First-principles data

| compound | theory | thermal trap depth (1st electron) [eV] | optical trap energy of the first electron [eV] | Eb [eV] |
|---|---|---|---|---|
| HfO2 containing an isolated tantalum atom at chemical potential Δμ(O) = −4 eV | VASP (HSE06 single points, Freysoldt) | 1.18 | 1.81 | 0.000 |
| complex of 3-fold coordinated F with an adjacent Ge atom in ZrO2 at a chemical potential offset Δμ(O) = −3.7 eV | VASP (PBEsol, Makov-Payne) | 1.07 | 2.36 | 0.0953 |